Computed values

formula, space group, theory, E_f [eV/atom]
Ca2In2Ga, C2/m, r2SCAN, -0.55
NiRuZnGe, Pmmm, r2SCAN, -0.19
monoclinic BaOs₂O₈, C2/m, r2SCAN+rVV10, -1.48
CrSnTe3, P21/m, r2SCAN+rVV10, -0.32
CsAuI2Cl2, P21/c, r2SCAN+rVV10, -0.88
Li4MgN3H3, Imm2, r2SCAN, -0.65
orthorhombic CsMnScS₃, Cmcm, r2SCAN+rVV10, -1.75
Sc2FeAg, P4/mmm, r2SCAN, -0.12
orthorhombic Cr₂O(PO₄)₂, Pnma, r2SCAN+U, -2.19
orthorhombic Li₂HgRhF₈, Cmmm, r2SCAN, -2.18
monoclinic La₄GaAsSe₂, P2/m, r2SCAN+rVV10, -1.75
tetragonal CrNi₉Ga₂, P4/mmm, r2SCAN, -0.18
orthorhombic Sc₃Rh₂Si₃, Cmcm, r2SCAN, -1.09
tetragonal Ba₂Pd₄SnBi₃, P4̄m2, r2SCAN+rVV10, -0.71
RbTl2SF, P21/m, r2SCAN+rVV10, -1.33
orthorhombic Ca₃SnCl₂, Immm, r2SCAN+rVV10, -1.65